Simulation summary

Task: estimate the DFT (r2SCAN) result for CuAu-type NiPt.
Answer: lattice constant a 2.707 Å and lattice constant c 3.582 Å